r²SCAN+U predicts that zircon-type cerium vanadate (T/K = 600) has a phonon thermal conductivity along the a axis of 3.5 W/(m K), a phonon thermal conductivity along b of 3.5 W/(m K) and a LTC along the c-axis of 5.0 W/(m K). r2SCAN predicts that ordered Ga0.875Al0.125P (space group F-43m) (T/K = 300) has a lattice thermal conductivity of 63 W/(m K), a lattice thermal conductivity without isotope scattering of 67 W/(m K), a phonon thermal conductivity κph in grains of size 100 nm of 13 W/(m K), a thermal diffusivity due to phonons of 36 mm²/s, a CV per unit volume of 1.76 MJ/(m³ K) and a heat-capacity-weighted anharmonic phonon linewidth as a percentage of frequency of 0.59.